DFT results

With r2SCAN ΔSCF on r2SCAN+rVV10 geometries, we obtain for a Si atom (in Cl5Si2; bonded to 3 Cl and Si) of the adsorbed product of the step O-H* + Si2Cl6 → O-Si(SiCl3)Cl2* + HCl (SiCl3 = trichlorosilyl) on silanol-terminated SiO2 (α-cristobalite, (101) face) with 4.9 single ≡Si–OH sites per nm² (adsorbate coverage of 0.61 per nm²) (remark: its lab check passed, but had no case like this; the product may have lower forms) an E_B(Si 2p3/2) (adsorbate-free surface E_vac = 0, calibrated to one experimental line) of 108.77 eV, a Si 2p3/2 chemical shift referenced to the substrate's own Si 2p3/2 line of 0.13 eV, a Si 2p3/2 XPS shift due to initial-state effects, measured from the substrate's own peak of 0.96 eV and a final-state (screening) contribution to the Si 2p3/2 binding energy shift from the substrate line of -0.83 eV.
Calculations on a surface Si atom (bonded to 3 Si, and to C of the adsorbate; 1.9 Å below the adsorbate-free surface's top heavy atom) beside reacted AlMe2(OiPr) (split into C4H10AlClO (with Cl from the slab, with no bond to the surface) and CH3 (on Si)) on Cl-covered Si(100)-p(2×1) with all dimers doubly occupied (one Cl per dimer Si) (adsorbate coverage of 0.85 per nm²) with r2SCAN ΔSCF on r2SCAN+rVV10 geometries (remark: its lab check passed, but had no case like this; other products may be lower) yield an E_B(Si 2p3/2) (adsorbate-free surface E_vac = 0, calibrated to one experimental line) of 105.12 eV, a Si 2p3/2 chemical shift referenced to the substrate's own Si 2p3/2 line of 0.19 eV, a Si 2p3/2 XPS shift due to initial-state effects, measured from the substrate's own peak of -0.02 eV and a final-state (screening) contribution to the Si 2p3/2 binding energy shift from the substrate line of 0.21 eV.
With r2SCAN ΔSCF on r2SCAN+rVV10 geometries, we obtain for a Si atom (in SiH3; bonded to 3 H, and to 2 Ni and Si of the surface) of reacted SiH4 (split into SiH3 (on Ni and Si) and H (on Si)) on clean NiSi(010) (Pnma setting, b the shortest axis) (adsorbate coverage of 0.89 per nm²) (remark: its lab check passed, but had no case like this; the thin slab distorts; the surface is metastable, as it has a lower form; other products may be lower) an E_B(Si 2p3/2) (E_F = 0, calibrated to one experimental line) of 100.14 eV, a Si 2p3/2 chemical shift referenced to the substrate's own Si 2p3/2 line of 0.58 eV, a Si 2p3/2 XPS shift due to initial-state effects, measured from the substrate's own peak of 0.16 eV and a final-state (screening) contribution to the Si 2p3/2 binding energy shift from the substrate line of 0.42 eV.
Calculations on a Si atom (in C3H9Si; bonded to 3 C, and to O of the surface) of the adsorbed product of the step O-H* + SiMe3(NMe2) → O-SiMe3* + HNMe2 on OH-terminated m-ZrO2(-111) (4.5 bridging OH nm⁻²) (adsorbate coverage of 0.75 per nm²) with HSE06 ΔSCF on r2SCAN+rVV10 geometries (remark: its lab check passed, but had no case like this; the product may have lower forms) yield an E_B(Si 2p3/2) (adsorbate-free surface E_vac = 0, calibrated to one experimental line) of 105.49 eV.
Calculations on a surface Si atom (bonded to 3 Co and 2 Si, and to Cl and Ti of the adsorbate; 0.1 Å below the adsorbate-free surface's top heavy atom) beside reacted TiCl4 (split into Cl3Ti (on Co and Si) and Cl (on Co and Si)) on clean Si-Co-Si trilayer-terminated CoSi2(111) (adsorbate coverage of 0.91 per nm²) with PBEsol ΔSCF on r2SCAN+rVV10 geometries (remark: its lab check passed, but had no case like this; other products may be lower) yield an E_B(Si 2p3/2) (E_F = 0, calibrated to one experimental line) of 99.72 eV and a Si 2p3/2 chemical shift referenced to the substrate's own Si 2p3/2 line of 0.14 eV.
With HSE06 ΔSCF on r2SCAN+rVV10 geometries, we obtain for a surface Si atom (bonded to 4 N, and to O of the adsorbate; 1.7 Å below the adsorbate-free surface's top heavy atom) beside intact adsorbed Hf(OMe)4 on amorphous Si3N4 with 4.3 NH2 and 4.3 NH per nm² (coverage 0.86 per nm²) (remark: its lab check passed, but had no case like this; one small patch, and a learned potential made the glass; the surface is metastable, as it has a lower form) an E_B(Si 2p3/2) (adsorbate-free surface E_vac = 0, calibrated to one experimental line) of 105.69 eV and a Si 2p3/2 chemical shift referenced to the substrate's own Si 2p3/2 line of 0.42 eV.
Calculations on a Si atom (in SiH; bonded to H, and to 3 Ir of the surface) of the adsorbed product of the step SiH2Cl* → SiH2* + Cl* (earlier: SiH2Cl2 dissociates at its bond to Cl) on bare (111)-oriented iridium surface (adsorbate coverage of 0.98 per nm²) with r2SCAN ΔSCF on r2SCAN+rVV10 geometries (remark: its lab check passed, but had no case like this; one H had left the Si atom beforehand, which the equation doesn't show; the product may have lower forms) yield an E_B(Si 2p3/2) (E_F = 0, calibrated to one experimental line) of 99.50 eV.
With PBEsol ΔSCF on r2SCAN+rVV10 geometries, we obtain for a Si atom (in ClHSi; bonded to H and Cl, and to O and Ru of the surface) of reacted SiH2Cl2 (split into ClHSi (on O and Ru), H (on Ru) and Cl (on Ru)) on Ru(0001) with one hcp-bound O atom per four top-layer Ru atoms (2×2 periodicity) (adsorbate coverage of 0.99 per nm²) (remark: its lab check passed, but had no case like this; other products may be lower) an E_B(Si 2p3/2) (E_F = 0, calibrated to one experimental line) of 100.46 eV.
With r2SCAN ΔSCF on r2SCAN+rVV10 geometries, we obtain for a surface Si atom (bonded to Si and 2 Ge, and to Cl of the adsorbate; 0.5 Å below the adsorbate-free surface's top heavy atom) beside reacted SiMe3Cl (split into C3H9Si (on Ge) and Cl (on Si)) on p(2×2) asymmetric-dimer phase of clean Si0.5Ge0.5(100) (adsorbate coverage of 0.82 per nm²) (remark: its lab check passed, but had no case like this; one random arrangement of the alloy; other products may be lower) an E_B(Si 2p3/2) (adsorbate-free surface E_vac = 0, calibrated to one experimental line) of 104.99 eV, a Si 2p3/2 chemical shift referenced to the substrate's own Si 2p3/2 line of 0.78 eV, a Si 2p3/2 XPS shift due to initial-state effects, measured from the substrate's own peak of 0.59 eV and a final-state (screening) contribution to the Si 2p3/2 binding energy shift from the substrate line of 0.19 eV.
Calculations on a Si atom (in Cl2Si; bonded to 2 Cl, and to 3 Co of the surface) of reacted Si2Cl6 (split into Cl3Si2 (on Co) and 3 × Cl (on Co)) on bare (0001)-oriented cobalt surface (adsorbate coverage of 1.19 per nm²) with RPBE ΔSCF on r2SCAN+rVV10 geometries (remark: its lab check passed, but had no case like this; other products may be lower) yield an E_B(Si 2p3/2) (E_F = 0, calibrated to one experimental line) of 100.66 eV.
Calculations on a surface Si atom (bonded to H, 2 Si and 4 Ti; level with the adsorbate-free surface's top heavy atom) beside reacted GeH4 (split into GeH3 (on Si and Ti) and H (on Si and Ti)) on bare C54-TiSi2(001) (coverage 0.64 per nm²) with RPBE ΔSCF on r2SCAN+rVV10 geometries (remark: its lab check passed, but had no case like this; the thin slab distorts; the surface is metastable, as it has a lower form; other products may be lower) yield an E_B(Si 2p3/2) (E_F = 0, calibrated to one experimental line) of 99.55 eV and a Si 2p3/2 chemical shift referenced to the substrate's own Si 2p3/2 line of 0.47 eV.